- C in Fd3̄m, Co in an interstitial position: DD-RSH-CAM shortest Co–C bond length, q = +1 1.72 Å, shortest Co–C bond length, q = 0 1.67 Å, shortest Co–C bond length, q = -1 1.72 Å